Calculations on In2ZrSe3 (P21/m) with rev-vdW-DF2 yield a volume of 27.2 Å³ per atom. With PBEsol, we obtain for Be3 Cd1 S3 Se1 (Pmm2, No. 25) a volume of 17.2 Å³ per atom.